HSE run on a Si dangling bond (backed by three C) with N in place of the Si near the interface of SiO2 on 4H-SiC(11-20), 0.8 Å into the 4H-SiC from interface 2 (remark: one site in one model) finished: net spin moment (charge state -2) = 0.00 μB, length of the N atom's shortest bond, to C (charge state -2) = 1.511 Å, intrinsic atomic orbital (IAO) charge of the N atom (charge state -2) = -0.60 e
HSE run on Zn on Al's site near the interface of amorphous Al2O3 on amorphous InGaZnO4, 2.0 Å into the amorphous Al2O3 from interface 2, at a site bonded to 4 O (remark: one site in one model) finished: net spin moment (charge state +1) = 0.00 μB, length of the Zn atom's shortest bond, to O (charge state +1) = 1.843 Å, intrinsic atomic orbital (IAO) charge of the Zn atom (charge state +1) = 1.55 e
HSE run on vacant Ge site near the interface between a pseudomorphic Si0.5Ge0.5 layer and its Si(001) substrate, 2.1 Å from the interface 1 plane, in Si0.5Ge0.5, coordinated to 4 Si (remark: one site in one model) finished: net spin moment (charge state -2) = 0.00 μB, shortest distance across the vacancy, Si-Si (charge state -2) = 2.52 Å
r²SCAN+rVV10 run on one HF molecule on free-standing graphene with a four-atom hole (one C and its three neighbours), transition-state structure for through-plane transport (remark: the spin state depends on the k-mesh) finished: net spin moment = 2 μB
HSE run on C on O's site with added H near the interface of amorphous SiO2 on β-Ga2O3(-201), site 3.2 Å deep in the β-Ga2O3 layer from interface 1 (remark: one site in one model) finished: net spin moment (charge state +3) = 0.00 μB
HSE run on an O vacancy with added H and F near the interface of amorphous Al2O3 on β-Ga2O3(-201), 1.1 Å into the β-Ga2O3 from interface 1 (remark: one site in one model; its depth differs with its charge) finished: net spin moment (charge state +2) = 0.00 μB
HSE run on Hf_Si near the interface of amorphous SiO2 capped with orthorhombic Hf0.5Zr0.5O2(100), d = 6.0 Å from interface 2 into a-SiO2, local coordination 4 × O (remark: one site in one model) finished: net spin moment (charge state 0) = 0.00 μB, length of the Hf atom's shortest bond, to O (charge state 0) = 1.887 Å, intrinsic atomic orbital (IAO) charge of the Hf atom (charge state 0) = 1.65 e
HSE run on near-interface Si dangling bond (back-bonds to 2 Si, 1 O) with its Si replaced by B, HfSiO4 on Si(001), 0.7 Å beneath the top (001) surface of Si in contact with HfSiO4, interface 1 (remark: one site in one model) finished: net spin moment (charge state +1) = 1 μB, length of the B atom's shortest bond, to O (charge state +1) = 1.345 Å, intrinsic atomic orbital (IAO) charge of the B atom (charge state +1) = 0.32 e, largest Hirshfeld spin of one atom, on Si (charge state +1) = 0.52 μB
HSE run on V_N near the Si3N4/GaN(1-100) interface, d = 4.1 Å from interface 2 into a-Si3N4, local coordination 3 × Si (remark: one site in one model) finished: net spin moment (charge state -1) = 0.00 μB, shortest distance across the vacancy, Si-Si (charge state -1) = 2.40 Å
HSE run on O vacancy near the interface of a nitrided SiO2 film on Si(001), d = 4.0 Å from interface 1 into a-SiO2, local coordination 2 × Si (remark: one site in one model) finished: net spin moment (charge state +1) = 1 μB, shortest distance across the vacancy, Si-Si (charge state +1) = 4.18 Å, largest Hirshfeld spin of one atom, on Si (charge state +1) = 0.65 μB
HSE06-D3(BJ) on r²SCAN+rVV10 geometries run on one F atom on free-standing monolayer 1H-MoS2 with one S vacancy in the upper face, at the transition state for passing through (remark: bonds of the sheet break open) finished: net spin moment = 1 μB, size of the largest atomic moment that opposes the main one (in its PAW sphere) = 0.71 μB, size of the largest atomic moment (in its PAW sphere) = 0.73 μB, computed gap between the filled and empty levels at Γ (in a periodic sheet of 80 atoms) = 0.89 eV
HSE run on Al vacancy near the interface of Si3N4 on polar Al0.25Ga0.75N surfaces, Al0.25Ga0.75N side of interface 1 (metal face (0001), against Si3N4), 5.8 Å deep, coordinated by 4 N (remark: one site in one model) finished: net spin moment (charge state -1) = 2 μB, shortest distance across the vacancy, N-N (charge state -1) = 3.50 Å, largest Hirshfeld spin of one atom, on N (charge state -1) = 0.73 μB
HSE run on In-deficient site (V_In) with 2 H added, close to the a-HfO2/a-In2O3 interface, within non-crystalline In2O3, 3.0 Å from interface no. 1 (remark: one site in one model) finished: net spin moment (charge state +5) = 0.00 μB
RPBE-D3(0) on r²SCAN+rVV10 geometries run on one F atom on free-standing monolayer 1H-WS2 lacking two S atoms, one from each face and as near each other as possible, transition-state structure for through-plane transport (remark: bonds of the sheet break open) finished: net spin moment = 1 μB, size of the largest atomic moment that opposes the main one (in its PAW sphere) = 0.74 μB, size of the largest atomic moment (in its PAW sphere) = 0.78 μB
HSE run on a regular O atom (as a self-trapping site) near the interface of amorphous HfO2 on amorphous InGaZn4O7, 3.7 Å into the amorphous HfO2 from interface 1, at a site bonded to 2 Hf (remark: one site in one model) finished: net spin moment (charge state +2) = 0.00 μB
HSE run on O vacancy near the interface of orthorhombic HfO2(100) on amorphous SiO2, o-HfO2, d = 5.7 Å from interface 2, 3 Hf neighbours (remark: one site in one model) finished: net spin moment (charge state -1) = 1 μB, shortest distance across the vacancy, Hf-Hf (charge state -1) = 3.33 Å, largest Hirshfeld spin of one atom, on Hf (charge state -1) = 0.19 μB
HSE run on V_O–S complex near the Si(001)/Si4O5N2 interface, within non-crystalline Si4O5N2, 0.3 Å from interface no. 1 (remark: one site in one model) finished: net spin moment (charge state 0) = 0.00 μB, length of the S atom's shortest bond, to Si (charge state 0) = 2.075 Å, intrinsic atomic orbital (IAO) charge of the S atom (charge state 0) = -0.41 e
HSE run on interstitial O near the a-Al2O3/a-SiO2 interface, within amorphous Al2O3, 0.9 Å off interface 2, attached to 4 Al in charge state q = +2, to 4 Al in charge state q = -2 (remark: one site in one model; the defect moves or rebonds away from this site; a charge may be bound only by the small cell) finished: net spin moment (charge state -1) = 1 μB, length of the O atom's shortest bond, to Al (charge state -1) = 1.734 Å, intrinsic atomic orbital (IAO) charge of the O atom (charge state -1) = -0.90 e, largest Hirshfeld spin of one atom, on O (charge state -1) = 0.56 μB
HSE run on interstitial O near the a-HfO2/a-InGa3Zn2O8 interface, 0.4 Å into the amorphous InGa3Zn2O8 from interface 2, bonded to 1 Ga + 1 Hf + 1 O at charge 0, bonded to 1 Ga + 2 Hf + 1 Zn at charge -2 (remark: one site in one model) finished: net spin moment (charge state 0) = 0.00 μB, length of the O atom's shortest bond, to O (charge state 0) = 1.457 Å, intrinsic atomic orbital (IAO) charge of the O atom (charge state 0) = -0.38 e
HSE06-D3(BJ) on r²SCAN+rVV10 geometries run on one bromine atom on free-standing monolayer hexagonal BN with a Stone–Wales defect, as landed from above on the face-asymmetric relaxed defect (upper side defined) (remark: bonds of the sheet break open; new bonds form within the sheet; the atom heals the defect) finished: net spin moment = 1 μB, computed gap between the filled and empty levels at Γ (in a periodic sheet of 72 atoms) = 1.69 eV
r²SCAN run on an extra Rh atom in amorphous SiOₓ with x = 1.75, charge +1, mean over cells' lowest sites (remark: the glass is a bond-switching model) finished: net spin moment = 0.0 μB
HSE run on Ga replacing As near the interface between an Al2O3 overlayer and cation-terminated In0.5Ga0.5As(001), distance into In0.5Ga0.5As from interface 1 of 8.0 Å, interface 1 being the upper (001) face of In0.5Ga0.5As with cation termination, against Al2O3, neighbours 2 Ga + 2 In (remark: one site in one model) finished: net spin moment (charge state -1) = 1 μB, length of the Ga atom's shortest bond, to Ga (charge state -1) = 2.399 Å, intrinsic atomic orbital (IAO) charge of the Ga atom (charge state -1) = -0.33 e, largest Hirshfeld spin of one atom, on Ga (charge state -1) = 0.23 μB
HSE06+D3(BJ) run on O vacancy with added N near the interface of amorphous HfO2 on monolayer MoS2, within non-crystalline HfO2, 1.1 Å from interface no. 1 (remark: one site in one model) finished: net spin moment (charge state +1) = 0.00 μB, length of the N atom's shortest bond, to S (charge state +1) = 1.541 Å, intrinsic atomic orbital (IAO) charge of the N atom (charge state +1) = -0.99 e
HSE run on O interstitial near the Si(001) interface with Al2O3, 5.2 Å into the amorphous Al2O3 from interface 2, the lower (001) face of Si against Al2O3, bonded to 2 Al + 1 O at charge 0, bonded to 3 Al at charge -2 (remark: one site in one model) finished: net spin moment (charge state 0) = 0.00 μB, length of the O atom's shortest bond, to O (charge state 0) = 1.444 Å, intrinsic atomic orbital (IAO) charge of the O atom (charge state 0) = -0.43 e